DFT results

HSE06 run on hexagonal lanthanum sesquioxide (P3̄m1, no. 164), Cu incorporated on the La sublattice (CuLa) finished: d_min(Cu–O), q = +4 = 1.84 Å, distance of the Cu atom from the lattice site, charge +4 = 1.02 Å, d_min(Cu–O), q = +3 = 1.84 Å, distance of the Cu atom from the lattice site, charge +3 = 1.06 Å, d_min(Cu–O), q = +2 = 1.84 Å, distance of the Cu atom from the lattice site, charge +2 = 1.03 Å
DD-RSH-CAM run on B-Nb2O5 (C2/c), Cu on Nb's site finished: d_min(Cu–O), q = -3 = 1.92 Å, distance of the Cu atom from the lattice site, charge -3 = 0.14 Å
DD-RSH-CAM run on polar orthorhombic zirconium(IV) oxide, Cu incorporated on the Zr sublattice (CuZr) (remark: this charge state isn't settled) finished: d_min(Cu–O), q = +4 = 1.78 Å, distance of the Cu atom from the lattice site, charge +4 = 1.10 Å, d_min(Cu–O), q = +3 = 1.85 Å, distance of the Cu atom from the lattice site, charge +3 = 0.96 Å
DD-RSH-CAM run on hafnon (hafnium(IV) silicate), Cu interstitial (Cuᵢ) finished: d_min(Cu–O), q = +3 = 1.87 Å, d_min(Cu–O), q = +2 = 1.85 Å, d_min(Cu–O), q = +1 = 1.94 Å, d_min(Cu–O), q = -1 = 2.07 Å